| formula | symmetry | method | result |
|---|---|---|---|
| barium manganese tantalate | P-3m1 | r²SCAN+U | rms vibrational amplitude of barium along a single axis at T = 0 K 0.036 Å; rms vibrational amplitude of manganese along a single axis at T = 0 K 0.042 Å; rms vibrational amplitude of tantalum along a single axis at T = 0 K 0.026 Å; rms vibrational amplitude of oxygen along a single axis at T = 0 K 0.060 Å |
| KNa3WO5 | C2/m | r2SCAN | rms vibrational amplitude of potassium along a single axis at T = 0 K 0.061 Å; rms vibrational amplitude of sodium along a single axis at T = 0 K 0.063 Å; rms vibrational amplitude of tungsten along a single axis at T = 0 K 0.030 Å; rms vibrational amplitude of oxygen along a single axis at T = 0 K 0.060 Å |
| dzharkenite (iron diselenide) | - | r2SCAN | rms vibrational amplitude of iron along a single axis at T = 0 K 0.036 Å; rms vibrational amplitude of selenium along a single axis at T = 0 K 0.034 Å |
| NiS6F2 | C2/m | r²SCAN+rVV10 | rms vibrational amplitude of nickel along a single axis at T = 0 K 0.049 Å; rms vibrational amplitude of sulfur along a single axis at T = 0 K 0.057 Å; rms vibrational amplitude of fluorine along a single axis at T = 0 K 0.079 Å |
| GaCrV2O6 | R3 | r²SCAN+U | rms vibrational amplitude of gallium along a single axis at T = 0 K 0.037 Å; rms vibrational amplitude of chromium along a single axis at T = 0 K 0.036 Å; rms vibrational amplitude of vanadium along a single axis at T = 0 K 0.037 Å; rms vibrational amplitude of oxygen along a single axis at T = 0 K 0.052 Å |
| apatite-type Sr5(AsO4)3F | - | r2SCAN | rms vibrational amplitude of strontium along a single axis at T = 0 K 0.042 Å; rms vibrational amplitude of arsenic along a single axis at T = 0 K 0.036 Å; rms vibrational amplitude of oxygen along a single axis at T = 0 K 0.065 Å; rms vibrational amplitude of fluorine along a single axis at T = 0 K 0.074 Å |
| neodymium aluminate perovskite | R-3c | r2SCAN | rms vibrational amplitude of neodymium along a single axis at T = 0 K 0.031 Å; rms vibrational amplitude of aluminum along a single axis at T = 0 K 0.040 Å; rms vibrational amplitude of oxygen along a single axis at T = 0 K 0.054 Å |
| Ba3MnHf2O9 | P-3m1 | r²SCAN+U | rms vibrational amplitude of barium along a single axis at T = 0 K 0.034 Å; rms vibrational amplitude of manganese along a single axis at T = 0 K 0.034 Å; rms vibrational amplitude of hafnium along a single axis at T = 0 K 0.026 Å; rms vibrational amplitude of oxygen along a single axis at T = 0 K 0.056 Å |
| SrCaZnBi2 | Cmc21 | r²SCAN+rVV10 | rms vibrational amplitude of strontium along a single axis at T = 0 K 0.050 Å; rms vibrational amplitude of calcium along a single axis at T = 0 K 0.053 Å; rms vibrational amplitude of zinc along a single axis at T = 0 K 0.051 Å; rms vibrational amplitude of bismuth along a single axis at T = 0 K 0.036 Å |
| CrB-type CaSi | Cmcm | r2SCAN | rms vibrational amplitude of calcium along a single axis at T = 0 K 0.051 Å; rms vibrational amplitude of silicon along a single axis at T = 0 K 0.053 Å |
| MnTe2S6 | C2/m | r²SCAN+rVV10 | rms vibrational amplitude of manganese along a single axis at T = 0 K 0.044 Å; rms vibrational amplitude of tellurium along a single axis at T = 0 K 0.044 Å; rms vibrational amplitude of sulfur along a single axis at T = 0 K 0.056 Å |
| silver(III) oxide | Fdd2 | r2SCAN | rms vibrational amplitude of silver along a single axis at T = 0 K 0.034 Å; rms vibrational amplitude of oxygen along a single axis at T = 0 K 0.056 Å |
| PbGe(PO4)2 | C2/c | r2SCAN | rms vibrational amplitude of lead along a single axis at T = 0 K 0.038 Å; rms vibrational amplitude of germanium along a single axis at T = 0 K 0.034 Å; rms vibrational amplitude of phosphorus along a single axis at T = 0 K 0.039 Å; rms vibrational amplitude of oxygen along a single axis at T = 0 K 0.057 Å |
| Sr6MgRu2O12 | C2/m | r2SCAN | rms vibrational amplitude of strontium along a single axis at T = 0 K 0.040 Å; rms vibrational amplitude of magnesium along a single axis at T = 0 K 0.047 Å; rms vibrational amplitude of ruthenium along a single axis at T = 0 K 0.029 Å; rms vibrational amplitude of oxygen along a single axis at T = 0 K 0.060 Å |
| ScCoSi | Pnma | r2SCAN | rms vibrational amplitude of scandium along a single axis at T = 0 K 0.043 Å; rms vibrational amplitude of cobalt along a single axis at T = 0 K 0.039 Å; rms vibrational amplitude of silicon along a single axis at T = 0 K 0.046 Å |
| La3WO6(BO3) | P63 | r2SCAN | rms vibrational amplitude of lanthanum along a single axis at T = 0 K 0.034 Å; rms vibrational amplitude of tungsten along a single axis at T = 0 K 0.028 Å; rms vibrational amplitude of boron along a single axis at T = 0 K 0.053 Å; rms vibrational amplitude of oxygen along a single axis at T = 0 K 0.060 Å |
| AgMnF4 | P21/c | r²SCAN+U | rms vibrational amplitude of silver along a single axis at T = 0 K 0.054 Å; rms vibrational amplitude of manganese along a single axis at T = 0 K 0.042 Å; rms vibrational amplitude of fluorine along a single axis at T = 0 K 0.068 Å |
| Ba2SrS3 | P-3m1 | r²SCAN+rVV10 | rms vibrational amplitude of barium along a single axis at T = 0 K 0.039 Å; rms vibrational amplitude of strontium along a single axis at T = 0 K 0.043 Å; rms vibrational amplitude of sulfur along a single axis at T = 0 K 0.056 Å |
| ω-hafnium | - | r2SCAN | rms vibrational amplitude of hafnium along a single axis at T = 0 K 0.031 Å |
| GeSb4Te6S | P-3m1 | r²SCAN+rVV10 | rms vibrational amplitude of germanium along a single axis at T = 0 K 0.053 Å; rms vibrational amplitude of antimony along a single axis at T = 0 K 0.044 Å; rms vibrational amplitude of tellurium along a single axis at T = 0 K 0.041 Å; rms vibrational amplitude of sulfur along a single axis at T = 0 K 0.064 Å |
| inverse spinel copper(II) gallate | Imma | r2SCAN | rms vibrational amplitude of copper along a single axis at T = 0 K 0.039 Å; rms vibrational amplitude of gallium along a single axis at T = 0 K 0.036 Å; rms vibrational amplitude of oxygen along a single axis at T = 0 K 0.051 Å |
| epsilon-Cu3Sn | Pmmn | r2SCAN | rms vibrational amplitude of copper along a single axis at T = 0 K 0.048 Å; rms vibrational amplitude of tin along a single axis at T = 0 K 0.037 Å |
| EuCu2Ge2 | I4/mmm | r2SCAN | rms vibrational amplitude of europium along a single axis at T = 0 K 0.035 Å; rms vibrational amplitude of copper along a single axis at T = 0 K 0.048 Å; rms vibrational amplitude of germanium along a single axis at T = 0 K 0.042 Å |
| Ho2Sn2O7 | Fd-3m | r2SCAN | rms vibrational amplitude of holmium along a single axis at T = 0 K 0.032 Å; rms vibrational amplitude of tin along a single axis at T = 0 K 0.028 Å; rms vibrational amplitude of oxygen along a single axis at T = 0 K 0.054 Å |
| CsRbAuSb | P21/m | r²SCAN+rVV10 | rms vibrational amplitude of cesium along a single axis at T = 0 K 0.054 Å; rms vibrational amplitude of rubidium along a single axis at T = 0 K 0.057 Å; rms vibrational amplitude of gold along a single axis at T = 0 K 0.045 Å; rms vibrational amplitude of antimony along a single axis at T = 0 K 0.047 Å |
| CuCd2(PO4)2 | P-1 | r2SCAN | rms vibrational amplitude of copper along a single axis at T = 0 K 0.042 Å; rms vibrational amplitude of cadmium along a single axis at T = 0 K 0.040 Å; rms vibrational amplitude of phosphorus along a single axis at T = 0 K 0.041 Å; rms vibrational amplitude of oxygen along a single axis at T = 0 K 0.059 Å |
| Cu2NiF5 | Cmcm | r²SCAN+U | rms vibrational amplitude of copper along a single axis at T = 0 K 0.049 Å; rms vibrational amplitude of nickel along a single axis at T = 0 K 0.043 Å; rms vibrational amplitude of fluorine along a single axis at T = 0 K 0.069 Å |
| rock-salt titanium nitride | Fm-3m | r2SCAN | rms vibrational amplitude of titanium along a single axis at T = 0 K 0.039 Å; rms vibrational amplitude of nitrogen along a single axis at T = 0 K 0.049 Å |
| SrAl2GeO6 | C2/c | r2SCAN | rms vibrational amplitude of strontium along a single axis at T = 0 K 0.044 Å; rms vibrational amplitude of aluminum along a single axis at T = 0 K 0.044 Å; rms vibrational amplitude of germanium along a single axis at T = 0 K 0.038 Å; rms vibrational amplitude of oxygen along a single axis at T = 0 K 0.060 Å |
| PbFCl-type NdSeF | - | r2SCAN | rms vibrational amplitude of neodymium along a single axis at T = 0 K 0.033 Å; rms vibrational amplitude of selenium along a single axis at T = 0 K 0.040 Å; rms vibrational amplitude of fluorine along a single axis at T = 0 K 0.062 Å |
| Ba2CuO2Cl | R-3m | r2SCAN | rms vibrational amplitude of barium along a single axis at T = 0 K 0.041 Å; rms vibrational amplitude of copper along a single axis at T = 0 K 0.050 Å; rms vibrational amplitude of oxygen along a single axis at T = 0 K 0.064 Å; rms vibrational amplitude of chlorine along a single axis at T = 0 K 0.064 Å |
| LaYTe3 | Cmcm | r²SCAN+rVV10 | rms vibrational amplitude of lanthanum along a single axis at T = 0 K 0.040 Å; rms vibrational amplitude of yttrium along a single axis at T = 0 K 0.042 Å; rms vibrational amplitude of tellurium along a single axis at T = 0 K 0.041 Å |